Calculations on In2NpBr6 in P21/c with r2SCAN+rVV10 yield a DOS effective mass md* of the conduction band of 9.2 mₑ, a NC (300 K) of 7e+20 per cm³, an energy offset of the next same-spin conduction band of 0.00 eV, an absolute energy difference between the majority- and minority-spin conduction band edges of 0.59 eV, a valence-band hole effective mass of 1.6 mₑ and a hole DOS mass mdh of 1.9 mₑ.
With r2SCAN, we obtain for AgZnAl4 in C2/m a C11 of 147 GPa, a C12 of 81.0 GPa, a C13 of 65.2 GPa, a C22 of 151 GPa, a C23 of 48.2 GPa and a C33 of 171 GPa.
Calculations on Y5MgZn6 in Immm with r2SCAN yield a C44 of 44.5 GPa, a C55 of 26.7 GPa and a C66 of 51.2 GPa.
With r2SCAN+U shifted to the HSE06 gap, we obtain for V9O17 in P1 a n (λ = 589 nm, E at 21° to b) of 2.34, a refractive index at 589 nm for light polarized at 40° to a of 2.49 and a n (λ = 589 nm, E at 52° to c) of 2.77.